Simulation summary

compound & space group & case & functional & remark & highest-frequency Γ mode without LO–TO splitting [cm-1] & lab value \\
\hline
hexagonal Ru3Zn & P-6m2 & -1% biaxial strain in the (10-10) plane & PET-OMat-S (machine-learned potential) & without LO-TO splitting & 289 & - \\
trigonal SnSe & P3m1 & -1.2% biaxial strain in the (0001) plane & rVV10 & doubtful: it relaxed to a cell whose proportions differ from the given one's by over 8%; without LO-TO splitting & 168 & - \\
monoclinic Ta2Se3 & P2_1/m & -1.2% biaxial strain in the (100) plane & r2SCAN & without LO-TO splitting & 287 & - \\
C & R-3m & +2.4% uniaxial strain along [0001] & GFN1-xTB (tight binding) & doubtful: the k-mesh, or the interpolation on it, may be too coarse; without LO-TO splitting & 1514 & unstrained C (diamond, Fd-3m): highest zone-centre phonon 1332 cm⁻¹ (single crystal, Raman) \\
ZnHgSe2 & Cm & -1% uniaxial strain along [001] & PBEsol & without LO-TO splitting & 211 & - \\
rhombohedral In5NP4 & R3m & -1.5% uniaxial strain along [0001] & PBEsol & without LO-TO splitting & 499 & - \\
tetragonal HfCu6Ga & P4/mmm & - & PET-OMat-S (machine-learned potential) & without LO-TO splitting & 207 & - \\
cubic Al3Pt & Pm-3m & - & MACE-MPA-0 (machine-learned potential) & without LO-TO splitting & 320 & - \\
Au4In7Sb & P-43m & - & r2SCAN & without LO-TO splitting & 146 & - \\
trigonal CaScCu2Pb2 & P-3m1 & - & HSE06 & without LO-TO splitting & 210 & - \\
tetragonal TiCo2Pt & P4/mmm & -2.25% biaxial strain in the (001) plane, other dimensions held & SevenNet-l3i5 (machine-learned potential) & without LO-TO splitting & 258 & - \\
monoclinic Ga2S2Se & Cc & -1% biaxial strain in the (001) plane & Hartree-Fock & without LO-TO splitting & 430 & - \\
trigonal HfVTi2S8 & P3m1 & - & rVV10 & without LO-TO splitting & 361 & - \\
AsTeF & P63mc & - & SOGGA & without LO-TO splitting & 300 & - \\
tetragonal Pt4Pd6LiZn & I4/mmm & - & r2SCAN & without LO-TO splitting & 403 & - \\
cubic CsAsN2 & Fd-3m & - & PET-OMat-S (machine-learned potential) & without LO-TO splitting & 994 & - \\